First-principles data

When Cu4Zr3Pd in Im-3m, cubic is calculated with EAM (force field) (remark: doubtful: the cell and its end members may not have kept one structure), the energy of mixing ΔE_mix (reference states: CuZr and CuPd, both in space group Pm-3m) is -80.42 meV/atom.